Simulation summary

crystal & functional & Al-C bond distance to the departing ligand in the reactant complex [Å] & summed Wiberg-Mayer bond order to the departing ligand & reciprocal of the compliance constant of the bond that breaks [N/m] & Bader fragment charge of the leaving ligand before dissociation [e] & electronic dissociation energy to unrelaxed fragments [kJ mol⁻¹] \\
\hline
gas-phase reaction AlMe2Ph → AlMe2 + Ph & PBE0-D3(BJ) & 1.953 & 0.81 & 239 & -0.77 & 404 \\
gas-phase reaction AlMe2Et → AlMe2 + Et & PBE0-D3(BJ) & 1.965 & 0.81 & 219 & -0.76 & 357 \\
gas-phase reaction AlMe2(CH2tBu) → AlMe2 + CH2tBu & PBE0-D3(BJ) & 1.968 & 0.82 & 214 & -0.76 & 366 \\
gas-phase reaction Al(nBu)Cl2 → AlCl2 + nBu & PBE0-D3(BJ) & 1.939 & 0.81 & 238 & -0.69 & 374 \\
gas-phase reaction AlMe3(CO) → AlMe3 + CO & PBE0-D3(BJ) & 2.212 & 0.47 & 42 & -0.06 & 47 \\
gas-phase reaction AlF3(CO) → AlF3 + CO & PBE0-D3(BJ) & 2.190 & 0.43 & 68 & 0.03 & 80 \\